First-principles data

compound  case  functional  remark  highest filled level relative to the polar Pca21 phase's (aligned at the anions) [eV]  lowest empty level relative to the polar Pca21 phase's (aligned at the anions) [eV]
monoclinic P21/c ZrO2 with 18.8% cation-site Tb doping and 4.69% of O sites vacant for charge compensation  stress-free, one quasi-random Zr26Tb6O61 cell  HSE06 on r²SCAN+rVV10 geometries  not checked against measurements; the polar phase is strongly distorted; a more distorted form of the stress-free polar phase is lower; 4f levels left out  -0.09  0.07
monoclinic (P21/c) Hf0.5Zr0.5O2 with Al on 6.25% and Ti on 3.12% of cation sites and compensating vacancies on 1.56% of O sites  stress-free, one quasi-random Zr15Hf14Al2TiO63 cell  HSE06 on r²SCAN+rVV10 geometries  not checked against measurements  0.10  0.05
antipolar Pbca phase of HfO2 with 3.12% cation-site Al and 1.56% anion-site H substitution  stress-free, one quasi-random Hf31AlO63H cell  HSE06 on r²SCAN+rVV10 geometries  not checked against measurements  -0.08  -0.05
antipolar Pbca-ZrO2 with 3.12% of the host cations replaced by strontium and 3.12% by tungsten  stress-free, one quasi-random Zr30SrWO64 cell  HSE06 on r²SCAN+rVV10 geometries  not checked against measurements  -0.03  -0.06
tetragonal (P42/nmc) HfO2 with Al on 12.5% of the cation sites and W on 6.25% of the cation sites  stress-free, one quasi-random Hf26Al4W2O64 cell  HSE06 on r²SCAN+rVV10 geometries  not checked against measurements; the tetragonal cell is distorted, and is tetragonal only on average  -0.16  0.37
antipolar orthorhombic (Pbca) HfO2 with S on 3.12% of the anion sites  stress-free, Hf32O62S2 cell  HSE06 on r²SCAN+rVV10 geometries  not checked against measurements  -0.86  -0.17
P42/nmc tetragonal polymorph of HfO2 with 3.12% of the anion sites substituted by N and 3.12% by F  stress-free, Hf32O60N2F2 cell  HSE06 on r²SCAN+rVV10 geometries  not checked against measurements; the tetragonal cell is distorted, and is tetragonal only on average  0.08  -0.03
scandium and tungsten co-doped o-HfO2 (Pbcn), dopant contents 6.25% Sc and 3.12% W of cation sites  stress-free, one quasi-random Hf29Sc2WO64 cell  HSE06 on r²SCAN+rVV10 geometries  not checked against measurements  -0.36  0.19